NTi4 (space group #65) by LDA → ΔEf -0.93 eV/atom
MgSiZn (space group #189) by PBEsol → ΔEf 0.00 eV/atom